Computed values

r2SCAN molecular dynamics run on initially bare Cu(111), then modified (added F: 1.5 per nm²), recoil ejection of CuF from the surface, kick along the outward normal to the group CuF as a whole with ligands that it shared with its neighbours, which has 9 Cu-Cu and 2 F-Cu bonds to the surface and whose Cu lies 1.40 Å below the highest atom, 0.66 nm² cell at 0 K, one trajectory after a recoil of 5.423 eV (remark: may be off, as the trajectory didn't conserve energy well) finished: normal component of the CuF kinetic energy after 15.36 fs = 4.82 eV, normal component of the CuF kinetic energy after 30.81 fs = 4.00 eV, normal component of the CuF kinetic energy after 47.17 fs = 3.27 eV, normal component of the CuF kinetic energy after 66.33 fs = 2.50 eV, normal component of the CuF kinetic energy after 89.22 fs = 1.78 eV, normal component of the CuF kinetic energy after 115.37 fs = 1.37 eV